Computed values

ZrTaC2 [Pmmn], (010) surface, 9.1 Å film; r2SCAN; γ_surf: 1.52 J/m^2
Ti4NiAl7 [Immm], (001) surface plane, 18.0 Å thick; r2SCAN-L (remark: doubtful: it includes the strain energy of another functional's geometry); γ_surf: 1.72 J/m^2
YSc2Cu [Cmcm], (110) surface plane, 8.5 Å thick; r2SCAN+rVV10; γ_surf: 1.58 J/m^2
WPt3 [Pmmn], (100) surface, 6.8 Å film; r2SCAN+SOC; γ_surf: 2.04 J/m^2
ZrPdSb [Pnma], (001) surface plane, 7.9 Å thick; PET-OMAD-S (machine-learned potential); γ_surf: 1.52 J/m^2
In3Se2S2 [C2/m], (110) surface plane, 7.4 Å thick; r2SCAN+rVV10; γ_surf: 0.66 J/m^2
CaHgO2 [R-3m], (11-20) surface plane, 3.6 Å thick; r2SCAN; γ_surf: 0.56 J/m^2
Sr2MgIn2 [P4/mbm], (100) surface plane, 7.9 Å thick; PBEsol; γ_surf: 0.66 J/m^2
La4PdNi [P4/mcc], (101) surface plane, 4.7 Å thick; HSE06 (remark: doubtful: it includes the strain energy of another functional's geometry); γ_surf: 0.70 J/m^2
Sc3HfPd4 [R-3m], (11-20) surface plane, 11.6 Å thick; r2SCAN; γ_surf: 1.35 J/m^2
Sc2N [R-3m], (11-20) surface plane, 9.6 Å thick; LDA (remark: doubtful: it includes the strain energy of another functional's geometry); γ_surf: 1.93 J/m^2
tetragonal germanium phosphide, (110) surface plane, 5.0 Å thick; r2SCAN+D3(BJ); γ_surf: 0.69 J/m^2